Simulation summary

underdense amorphous InGaZnO4 of density 4.75 g/cm³, O atom (neighbours Ga at 1.82 Å (which has 3 O), Ga at 1.84 Å (4 O), In at 2.27 Å (5 O); 3.22 Å from the defect) at an O vacancy (charge +1; the missing O was bonded to 1 In, 2 Ga and 1 Zn; nearest metals Ga at 1.9 Å, Ga at 2.1 Å, In at 2.3 Å, Zn at 2.5 Å and Ga at 2.9 Å) | HSE06 on r²SCAN geometries (remark: a learned potential made the glass; this form is never the stable one in HSE06) | local s spin magnetization inside the PAW sphere 0.008 electrons | p component of the local spin magnetization in the PAW sphere 0.054 electrons
reaction Mo(CH2CHCH2)Cp(CO)2* + O* → Mo(CH2CHCH2)(CO)2* + cyclo[CH(O)CHCHCHCH]* on Mo(321) | r²SCAN+rVV10//rev-vdW-DF2 (remark: this method puts whole depositions too far uphill) | energy of reaction with all species adsorbed separately 0.33 eV
gas-phase reaction BF(OH)2 → BF(OH) + OH | a collision-limit estimate on ωB97M(2)//PBE0-D3(BJ) (remark: not checked against measurements) | upper limit of log10 k∞ (k∞ in s⁻¹) at 200 °C -49.9 | upper limit of log10 k∞ (k∞ in s⁻¹) at 300 °C -37.9 | upper limit of log10 k∞ (k∞ in s⁻¹) at 400 °C -29.6
reaction WH2F(g) → WH2(g) + F(g) | ωB97M-V//ωB97X-D3(BJ) (remark: not checked against measurements) | bond dissociation energy D_0 5.87 eV
am-In2O3, hydroxyl's O at interstitial H (charge +1) | LAK ΔSCF on r²SCAN geometries (remark: a learned potential made the glass; some sites aren't minima in HSE06; some sites include a lasting rearrangement of the glass) | O 1s binding energy shift scatter (1σ, 16 sites) 0.41 eV
gas-phase reaction CH3CCCCH → CH2CCCCH + H | RPBE//PBE0-D3(BJ) | reaction enthalpy at 298 K 327.5 kJ mol⁻¹
gaseous RuH(CO)3, name: tricarbonylhydridoruthenium | ωB97M-V without VV10//ωB97X-D3(BJ) (remark: not checked against measurements) | static isotropic electronic polarizability α_iso 12.6 Å3
unimolecular gas-phase decomposition of Te(CF3)Cl to TeCl + CF3 | CCSD(T)//ωB97X-D3(BJ) (remark: not checked against measurements) | bond dissociation energy D_0 2.07 eV
V_O-2H complex in a-InGaO with In:Ga = 1:5, Fermi level at the conduction-band minimum, relative to ½O2 and ½H2 | HISS (remark: a learned potential made the glass; not checked against measurements) | standard deviation of the formation energy over sites, charge state +2 0.55 eV | standard deviation of the formation energy over sites, charge state 0 0.24 eV
one Mo adatom on the Ti(0001) surface biaxially compressed by 1.5% | transition-state theory on PBEsol (remark: not checked against measurements; a lower route may have been missed; the program warned about an electronic state; functionals disagree on its spin) | hopping rate per path in the easiest direction at 25 °C 2.1e+08 s⁻¹ | hopping rate per path in the easiest direction at 100 °C 1.3e+09 s⁻¹ | hopping rate per path in the easiest direction at 250 °C 1e+10 s⁻¹ | hopping rate per path in the easiest direction at 400 °C 3.2e+10 s⁻¹
near-interfacial C_i defect in the SiO2-on-4H-SiC(11-20) structure, interface 1, 0.9 Å inside the a-SiO2, the +2 charge state binding to 1 C and 2 Si, the -2 state to 1 C and 2 Si | DFT-HSE06 (remark: one site in one model; includes a wider rearrangement of the stack; this method missed its lab check) | +1/0 CTL referenced to the 4H-SiC VBM 0.89 eV | +1/0 transition level below the CBM of 4H-SiC 2.24 eV | ε(+1/0) − E_VBM, a-SiO2 3.28 eV | (+1/0) charge transition level below the CBM of amorphous SiO2 4.19 eV
Al(111) surface carrying 4.8 adsorbed fluorine atoms per nm², with no termination before adsorption, removal of one surface atom as AlF(g), 0.83 nm² slab cell | rev-vdW-DF2//r²SCAN+rVV10 (remark: not checked against measurements; a rebuilt layer, which a real surface needn't reach; an upper bound) | removal energy of the most easily removed site found, with surface species providing any ligands 2.43 eV
gas-phase oxidative addition Ru(CH3)Cp(CO) + NH3 → RuH(CH3)(NH2)Cp(CO) | transition-state theory with Eckart tunneling on ωB97M-V//ωB97X-D3(BJ) (remark: this method missed its lab check on rates; may be far slower at low pressure) | log10 of the per-collision reaction probability at 100 °C in the high-pressure limit -11.8 | log10 of the per-collision reaction probability at 200 °C in the high-pressure limit -10.4 | log10 of the per-collision reaction probability at 300 °C in the high-pressure limit -9.4 | log10 of the per-collision reaction probability at 400 °C in the high-pressure limit -8.7
Si2N2O (Cmc21), Sb on Si's site, charge 0, spin 1/2, about C1 symmetry, nucleus: Si with 1 O at 1.60 Å and 3 N at 1.69 to 1.75 Å, 3.07 Å from the atom with the most spin | DD-PBE0 on HSE06 geometries (remark: the isotropic part lacks core polarization) | A_iso(²⁹Si) 7.57 MHz | ²⁹Si dipolar hyperfine coupling T (A∥ = a_iso + 2T) -1.34 MHz
Ti(OH)3-NH2 + HCl reaction in water (Ti–N cleavage, cluster model of an oxidized Ti nitride surface), with 3 extra waters treated explicitly, 1 mol L⁻¹ preassembled etchant, metal first coordinates the incoming group | ωB97M-V/SMD//B3LYP-D4 (remark: this method missed its lab check; includes the metal's uptake of water; the metal may hold too few waters) | Gibbs free energy change from the separated reactants to the product complex at 25 °C -44.4 kJ mol⁻¹
Sc-substituted wurtzite GaN (25% of all cation sites) with neighboring c-plane cation layers filled one by one, variable-cell relaxation to zero stress, Ga36Sc12N48 supercell | DFT-r2SCAN (remark: not checked against measurements) | longitudinal bulk acoustic wave velocity along the c axis, open circuit 7.83 km s⁻¹